Computed values

| Formula | Symmetry | Method | Result |
|---|---|---|---|
| La3Ir4Ge4 | #71 | r2SCAN | occupation n_4s per Ge atom 1.3; centre of gravity of the occupied Ge 4s states with respect to the Fermi energy -9.29 eV; occupation n_4p per Ge atom 2.8; centre of gravity of the occupied Ge 4p states with respect to the Fermi energy -3.55 eV |
| Ba4Ir | #43 | r2SCAN | occupation n_5p per Ba atom 6.0; centre of gravity of the occupied Ba 5p states with respect to the Fermi energy -14.24 eV; occupation n_5d per Ir atom 8.8; centre of gravity of the occupied Ir 5d states with respect to the Fermi energy -1.95 eV |
| C5H6ClNO4S2 | P21/c | r2SCAN+rVV10 | occupation n_2p per C atom 2.3; normalized first moment of the occupied C 2p projected density of states about the VBM -4.83 eV; occupation n_1s per H atom 0.7; normalized first moment of the occupied H 1s projected density of states about the VBM -4.77 eV; occupation n_2p per O atom 4.5; normalized first moment of the occupied O 2p projected density of states about the VBM -3.44 eV |
| Cu7ZnAl4 | #2 | r2SCAN | occupation n_3d per Cu atom 9.7; centre of gravity of the occupied Cu 3d states with respect to the Fermi energy -3.86 eV; occupation n_3d per Zn atom 9.9; centre of gravity of the occupied Zn 3d states with respect to the Fermi energy -8.10 eV; occupation n_3p per Al atom 2.7; centre of gravity of the occupied Al 3p states with respect to the Fermi energy -4.47 eV |
| Y6Ni2Zn | #71 | r2SCAN | occupation n_4d per Y atom 2.2; centre of gravity of the occupied Y 4d states with respect to the Fermi energy -1.41 eV; occupation n_3d per Ni atom 8.9; centre of gravity of the occupied Ni 3d states with respect to the Fermi energy -2.07 eV; occupation n_3d per Zn atom 9.9; centre of gravity of the occupied Zn 3d states with respect to the Fermi energy -6.94 eV |
| kieserite-type MgSeO4·H2O | - | r2SCAN | occupation n_1s per H atom 0.4; normalized first moment of the occupied H 1s projected density of states about the VBM -6.92 eV; occupation n_4p per Se atom 1.4; normalized first moment of the occupied Se 4p projected density of states about the VBM -5.29 eV; occupation n_2p per O atom 5.0; normalized first moment of the occupied O 2p projected density of states about the VBM -2.53 eV |
| BaRh(BO3)2 | R-3 | r2SCAN | occupation n_5p per Ba atom 5.9; normalized first moment of the occupied Ba 5p projected density of states about the VBM -11.17 eV; occupation n_4d per Rh atom 6.9; normalized first moment of the occupied Rh 4d projected density of states about the VBM -3.12 eV; occupation n_2p per B atom 1.0; normalized first moment of the occupied B 2p projected density of states about the VBM -5.33 eV |
| K4(O2)3 (potassium sesquioxide) | #9 | r2SCAN | occupation n_3p per K atom 6.0; centre of gravity of the occupied K 3p states with respect to the Fermi energy -13.58 eV; occupation n_2p per O atom 4.4; centre of gravity of the occupied O 2p states with respect to the Fermi energy -4.07 eV |
| Ag2TeSe4 | Pbam | r2SCAN+rVV10 | occupation n_4d per Ag atom 9.8; centre of gravity of the occupied Ag 4d states with respect to the Fermi energy -4.13 eV; occupation n_5s per Te atom 2.0; centre of gravity of the occupied Te 5s states with respect to the Fermi energy -11.72 eV; occupation n_5p per Te atom 3.4; centre of gravity of the occupied Te 5p states with respect to the Fermi energy -4.26 eV |
| ScAuGa2 | #63 | r2SCAN | occupation n_3d per Sc atom 1.9; centre of gravity of the occupied Sc 3d states with respect to the Fermi energy -2.26 eV; occupation n_5d per Au atom 9.5; centre of gravity of the occupied Au 5d states with respect to the Fermi energy -5.92 eV; occupation n_4s per Ga atom 1.1; centre of gravity of the occupied Ga 4s states with respect to the Fermi energy -7.39 eV |
| MgV2O4 | P1 | r2SCAN+U | occupation n_3d per V atom 3.1; normalized first moment of the occupied V 3d projected density of states about the VBM -2.64 eV; occupation n_2p per O atom 5.2; normalized first moment of the occupied O 2p projected density of states about the VBM -4.60 eV |
| Y4W2Zn3C3 | #15 | r2SCAN | occupation n_4d per Y atom 2.2; centre of gravity of the occupied Y 4d states with respect to the Fermi energy -2.26 eV; occupation n_5d per W atom 4.9; centre of gravity of the occupied W 5d states with respect to the Fermi energy -2.93 eV; occupation n_3d per Zn atom 9.9; centre of gravity of the occupied Zn 3d states with respect to the Fermi energy -7.20 eV |
| ordered ZrZnIn0.5Ga0.5 | #187 | r2SCAN | occupation n_5p per In atom 2.9; centre of gravity of the occupied In 5p states with respect to the Fermi energy -2.92 eV; occupation n_4s per Ga atom 1.3; centre of gravity of the occupied Ga 4s states with respect to the Fermi energy -7.06 eV; occupation n_4p per Ga atom 2.9; centre of gravity of the occupied Ga 4p states with respect to the Fermi energy -2.86 eV |
| Cs8Au3HBr4 | #166 | r2SCAN+rVV10 | occupation n_4p per Br atom 5.8; normalized first moment of the occupied Br 4p projected density of states about the VBM -2.18 eV |
| Tl3Ca2PaS6 | #12 | r2SCAN+rVV10 | occupation n_6s per Tl atom 1.9; normalized first moment of the occupied Tl 6s projected density of states about the VBM -3.96 eV; occupation n_6p per Tl atom 0.9; occupation n_6d per Pa atom 2.8; occupation n_5f per Pa atom 1.7; normalized first moment of the occupied Pa 5f projected density of states about the VBM -1.31 eV |
| C14H8Mn2N12W | #2 | r2SCAN+rVV10 | occupation n_3d per Mn atom 5.2; normalized first moment of the occupied Mn 3d projected density of states about the VBM -2.24 eV; occupation n_5d per W atom 4.7; normalized first moment of the occupied W 5d projected density of states about the VBM -4.56 eV; occupation n_2p per C atom 2.6; normalized first moment of the occupied C 2p projected density of states about the VBM -5.24 eV |
| Ag2Au3Zn3 | #71 | r2SCAN | occupation n_4d per Ag atom 9.9; centre of gravity of the occupied Ag 4d states with respect to the Fermi energy -5.04 eV; occupation n_5d per Au atom 9.8; centre of gravity of the occupied Au 5d states with respect to the Fermi energy -5.01 eV; occupation n_3d per Zn atom 10; centre of gravity of the occupied Zn 3d states with respect to the Fermi energy -7.85 eV |
| MnCrGeF6 | #9 | r2SCAN+U | occupation n_4p per Ge atom 0.9; normalized first moment of the occupied Ge 4p projected density of states about the VBM -4.93 eV; occupation n_2p per F atom 5.7; normalized first moment of the occupied F 2p projected density of states about the VBM -5.37 eV |
| Ca2MnAl2Si3O13 | #11 | r2SCAN+U | occupation n_3d per Mn atom 4.7; normalized first moment of the occupied Mn 3d projected density of states about the VBM -5.77 eV; occupation n_3p per Al atom 0.7; normalized first moment of the occupied Al 3p projected density of states about the VBM -4.75 eV; occupation n_3p per Si atom 0.9; normalized first moment of the occupied Si 3p projected density of states about the VBM -5.46 eV |
| Ti6FeSb2 | #189 | r2SCAN | occupation n_5p per Sb atom 3.8; centre of gravity of the occupied Sb 5p states with respect to the Fermi energy -3.87 eV |
| La2Ag4Al5 | Fmmm | r2SCAN | occupation n_3p per Al atom 2.4; centre of gravity of the occupied Al 3p states with respect to the Fermi energy -3.08 eV |
| Pd4PtAg5 | #2 | r2SCAN | occupation n_4d per Pd atom 9.5; centre of gravity of the occupied Pd 4d states with respect to the Fermi energy -2.06 eV; occupation n_5d per Pt atom 9.1; centre of gravity of the occupied Pt 5d states with respect to the Fermi energy -2.45 eV; occupation n_4d per Ag atom 9.8; centre of gravity of the occupied Ag 4d states with respect to the Fermi energy -4.34 eV |
| TiMnCoGa | #47 | r2SCAN | occupation n_4s per Ga atom 1.2; centre of gravity of the occupied Ga 4s states with respect to the Fermi energy -7.39 eV; occupation n_4p per Ga atom 2.7; centre of gravity of the occupied Ga 4p states with respect to the Fermi energy -3.32 eV |
| La2Rh3ZnSn4 | #115 | r2SCAN | occupation n_5d per La atom 2.1; centre of gravity of the occupied La 5d states with respect to the Fermi energy -2.17 eV; occupation n_4f per La atom 0.2; centre of gravity of the occupied La 4f states with respect to the Fermi energy -1.47 eV; occupation n_4d per Rh atom 8.5; centre of gravity of the occupied Rh 4d states with respect to the Fermi energy -2.20 eV |
| Cs2KCo(CN)6 | P21/c | r2SCAN | occupation n_5p per Cs atom 6.0; normalized first moment of the occupied Cs 5p projected density of states about the VBM -6.04 eV; occupation n_3p per K atom 6.0; normalized first moment of the occupied K 3p projected density of states about the VBM -10.52 eV; occupation n_3d per Co atom 7.6; normalized first moment of the occupied Co 3d projected density of states about the VBM -1.47 eV |
| MnNiAs2 | #31 | r2SCAN | occupation n_4p per As atom 3.8; centre of gravity of the occupied As 4p states with respect to the Fermi energy -4.01 eV |
| Sr2AgIn3Al4 | #115 | r2SCAN | occupation n_4d per Ag atom 9.8; centre of gravity of the occupied Ag 4d states with respect to the Fermi energy -5.20 eV; occupation n_5s per In atom 1.1; centre of gravity of the occupied In 5s states with respect to the Fermi energy -6.31 eV; occupation n_5p per In atom 2.5; centre of gravity of the occupied In 5p states with respect to the Fermi energy -2.91 eV |
| TbFe(CN)6·4H2O | Cmcm | r2SCAN+rVV10 | occupation n_2p per O atom 5.0; normalized first moment of the occupied O 2p projected density of states about the VBM -4.36 eV; occupation n_2p per N atom 3.6; normalized first moment of the occupied N 2p projected density of states about the VBM -3.06 eV; occupation n_1s per H atom 0.4; normalized first moment of the occupied H 1s projected density of states about the VBM -7.46 eV |
| Ba4Pd2Bi5 | #10 | r2SCAN+rVV10 | occupation n_6p per Bi atom 3.9; centre of gravity of the occupied Bi 6p states with respect to the Fermi energy -2.17 eV |
| UPu4S10 | #87 | r2SCAN | occupation n_6d per U atom 2.4; occupation n_5f per U atom 2.8; centre of gravity of the occupied U 5f states with respect to the Fermi energy -1.24 eV; occupation n_6d per Pu atom 2.2; occupation n_5f per Pu atom 5.1; centre of gravity of the occupied Pu 5f states with respect to the Fermi energy -1.49 eV |
| Mn6FeCo5 | #71 | r2SCAN | occupation n_3d per Mn atom 5.7; centre of gravity of the occupied Mn 3d states with respect to the Fermi energy -2.26 eV; occupation n_3d per Fe atom 6.6; centre of gravity of the occupied Fe 3d states with respect to the Fermi energy -3.36 eV; occupation n_3d per Co atom 7.9; centre of gravity of the occupied Co 3d states with respect to the Fermi energy -1.88 eV |
| Cs2NaMoBr6 | #225 | r2SCAN+U+rVV10 | occupation n_5p per Cs atom 6.0; normalized first moment of the occupied Cs 5p projected density of states about the VBM -6.74 eV; occupation n_4d per Mo atom 4.6; normalized first moment of the occupied Mo 4d projected density of states about the VBM -2.47 eV; occupation n_4p per Br atom 5.6; normalized first moment of the occupied Br 4p projected density of states about the VBM -1.58 eV |